First-principles data

DFT-LDA predicts that SrMgCdInSn (C2) (remark: doubtful: it includes the strain energy of another functional's geometry) has an alloy formation enthalpy from the I4mm parent compounds SrMg2InSn and SrCd2InSn of -15.70 meV atom⁻¹.